Simulation summary

Crystal, System, Theory, Remark, Result
F out-diffusion at Si-terminated IrSi(011), "axes b < a < c, 1.3 F atoms/nm², from its most stable site 2.15 to 4.3 Å deep to that up to 2.15 Å deep", rev-vdW-DF2, "not checked against measurements; a whole plane shifted sideways, so it may depend on the slab's size", "effective barrier for the overall process, ZPE not included 0.43 eV; zero-point energy (ZPE) contribution to the activation barrier -0.02 eV; preexponential factor A at 300 °C 5.7e+12 s⁻¹"
amorphous indium gallium zinc oxide with an atomic ratio of In:Ga:Zn = 2:1:2, "In atom (neighbours O at 2.02, 2.13, 2.14, 2.16 and 2.42 Å; nearest metal Zn at 3.17 Å), defect-free, quenched sample 7", HSE06 ΔSCF on r2SCAN geometries, not checked against measurements; a learned potential made the glass, XPS chemical shift ΔE_b of the In 3d level relative to its mean in the defect-free film 0.18 eV
bare Pd(111), "Ru atom (bonded to 4 O) of intact adsorbed RuO4, coverage 0.95 per nm²", PBEsol ΔSCF on r2SCAN+rVV10 geometries, "its lab check passed, but had no case like this; its calibration, in a metal, may not carry over; less sure for a transition metal in a compound", BE(Ru 3d5/2) relative to the Fermi edge with single-line experimental calibration 282.76 eV
(100) surface of HfF4, "ligand transfer F* + SiCl4 → Cl* + SiFCl3, which hands Cl to a top Hf atom (originally bonded to 6 F; already with 2 Cl in place of as many F), 1.52 nm² cell", RPBE//r2SCAN+rVV10, r2SCAN+rVV10 missed its lab check on barriers; other bonds change too, "E_a,rev (from the adsorbed products) 1.37 eV"
a shorted capacitor of wurtzite Al0.67Sc0.33N (0001) between Pt(111) electrodes, "8 cation planes thick, ordered alloy with zigzag chains of the rarer cation, fcc Pt strained to fit the film, single domain, with 1/3 F added for each outermost cation at its top interface, polarized toward the top interface", r2SCAN+rVV10, the same calculation in HSE06 missed its lab check, electron Schottky barrier height with polarization pointing away from the interface 1.74 eV; n-type Schottky barrier with polarisation pointing towards the interface 0.93 eV; hole Schottky barrier height with polarization pointing away from the interface 1.34 eV; hole SBH at the interface on the head side of the polarization vector 2.15 eV
bare β-Ga2O3(010), "Cl atom (bonded to Hf, and to Ga of the surface) of intact adsorbed HfCl4, coverage 0.73 per nm²", r2SCAN on r2SCAN+rVV10 geometries, "the surface is metastable, as it has a lower form; at best metastable, as a reacted form is lower; a bond of the surface opens", Bader effective charge of chlorine in the ground state -0.59 e; atoms-in-molecules (AIM) charge on Cl with the core vacancy present and its charge counted 0.08 e; Bader electrons gained by the adsorbate upon core-hole creation (overestimates the charge transfer) 0.27
near-interface V_Ga at SiO2/GaN(1-100), "4.3 Å into the GaN from interface 2, at a site bonded to 4 N", hybrid DFT (HSE06), one site in one model; a metastable level; the defect moves or rebonds away from this site; not converged with the cell's size; this method missed its lab check, "E_t − E_v (+2/+1), a-SiO2 2.16 eV; thermodynamic transition level (+2/+1), energy below the conduction band minimum of amorphous SiO2 5.31 eV"
a-In-Ga-O (cation ratio In:Ga = 2:1), "Ga atom (neighbours O at 1.84, 1.87, 1.89, 1.99 and 2.16 Å; nearest metal Ga at 2.86 Å), defect-free, quenched sample 6", LAK ΔSCF on r2SCAN geometries, not checked against measurements; a learned potential made the glass, XPS chemical shift ΔE_b of the Ga 2p level relative to its mean in the defect-free film 0.06 eV